NaScHf₂O₆ [Pmm2, #25] was studied in DFT (LDA) (remark: doubtful: it includes the strain energy of another functional's geometry), where its formation energy equals -3.36 eV/atom.
Within PET-MAD-S 1.6+D3(BJ) (machine-learned potential), In4Se3S [P3m1] is found to have a formation energy of -0.69 eV/atom.
Within optB88-vdW, ordered W₀.₅Mo₀.₅Se₂ [P-6m2, #187] (remark: doubtful: it includes the strain energy of another functional's geometry) is found to have a formation energy of -0.56 eV/atom.
Within DFT (LDA), Cu₂SeCl₂ [Pmmm, #47] is found to have a formation energy of -0.29 eV/atom.